We ran PBEsol+DMFT on PdCo9B4P2 in C2/m (large pair separation) and found that its largest screened d-shell local moment in the paramagnetic phase is 0.305 μ_B and its largest instantaneous d-shell magnetic moment is 1.450 μ_B.

When Nb6TeS in Pm-3 is calculated with PBEsol+DMFT, the largest screened d-shell local moment in the paramagnetic phase is 0.075 μ_B, the largest instantaneous d-shell magnetic moment is 1.727 μ_B and the m*/m_band is 1.089.

When a chlorine-on-selenium substitution (Cl_Se) in SnVS3Se in Ima2 (Cl doping level: 16.7%) is calculated with PBEsol+DMFT, the largest screened d-shell local moment in the paramagnetic phase is 1.312 μ_B and the largest instantaneous d-shell magnetic moment is 2.078 μ_B.

When GaAlCo2 in Fm-3m is calculated with PBEsol+DMFT, the largest screened d-shell local moment in the paramagnetic phase is 0.172 μ_B, the largest instantaneous d-shell magnetic moment is 1.342 μ_B and the m*/m_band is 1.435.

We ran PBEsol+DMFT on the Pt2Co (10-10) surface in P-62m (slab thickness = 6.3 Å) and found that its largest screened d-shell local moment in the paramagnetic phase is 1.857 μ_B and its largest instantaneous d-shell magnetic moment is 2.064 μ_B.

We ran PBEsol+DMFT on FeMn4Ta5 in P4/mmm and found that its largest screened d-shell local moment in the paramagnetic phase is 0.600 μ_B, its largest instantaneous d-shell magnetic moment is 1.773 μ_B and its m*/m_band is 1.500.

We ran PBEsol+DMFT on FeCuSe2 in P-42m and found that its largest screened d-shell local moment in the paramagnetic phase is 2.519 μ_B and its largest instantaneous d-shell magnetic moment is 2.811 μ_B.

We ran PBEsol+DMFT on a nitrogen-on-oxygen substitution (NO) in Rh3CaO4 in Pm-3n (1/16 substitution) and found that its largest screened d-shell local moment in the paramagnetic phase is 0.237 μ_B and its largest instantaneous d-shell magnetic moment is 1.318 μ_B.

We ran PBEsol+DMFT on a neutral strontium monovacancy (VSr) in Ru2LaSrGe2 in P4mm (calculated in a cell of 24 atoms) and found that its largest screened d-shell local moment in the paramagnetic phase is 0.063 μ_B and its largest instantaneous d-shell magnetic moment is 1.478 μ_B.

When a platinum-on-manganese substitution (PtMn) (4-fold site) in Mn7YO12 in Im-3 (1/14 substitution) is calculated with PBEsol+DMFT (remark: not the ground state), the largest screened d-shell local moment in the paramagnetic phase is 3.970 μ_B and the largest instantaneous d-shell magnetic moment is 4.047 μ_B.

When the Zn6Cu2Mn (010) surface in C2/m (slab thickness = 3.8 Å) is calculated with PBEsol+DMFT (remark: not the ground state), the largest screened d-shell local moment in the paramagnetic phase is 3.443 μ_B and the largest instantaneous d-shell magnetic moment is 3.558 μ_B.

When a nitrogen-on-oxygen substitution (NO) (site 4 of 8) in TiTa2HfO8 in Cm (1/24 substitution) is calculated with PBEsol+DMFT, the largest screened d-shell local moment in the paramagnetic phase is 0.275 μ_B and the largest instantaneous d-shell magnetic moment is 1.237 μ_B.

When GaNiCr4S8 in F-43m is calculated with PBEsol+DMFT, the largest screened d-shell local moment in the paramagnetic phase is 2.972 μ_B and the largest instantaneous d-shell magnetic moment is 3.224 μ_B.

When Ir2Ru in Immm is calculated with PBEsol+DMFT, the largest screened d-shell local moment in the paramagnetic phase is 0.095 μ_B, the largest instantaneous d-shell magnetic moment is 1.570 μ_B and the m*/m_band is 1.076.

We ran PBEsol+DMFT on a scandium-on-iron substitution (ScFe) (next to 8 Fe) in D03 GaFe3 (1/24 substitution) and found that its largest screened d-shell local moment in the paramagnetic phase is 2.371 μ_B and its largest instantaneous d-shell magnetic moment is 2.641 μ_B.

We ran PBEsol+DMFT on a phosphorus-on-copper substitution (PCu) in CuCa2O3 in Immm (1/5 substitution) and found that its largest screened d-shell local moment in the paramagnetic phase is 0.720 μ_B and its largest instantaneous d-shell magnetic moment is 0.909 μ_B.